First-principles data

With r2SCAN+U, we obtain for MnCs2O3 (No. 64) a density ρ of 4.65 g/cm^3 and an energy relative to the most stable decomposition products of 73 meV/atom.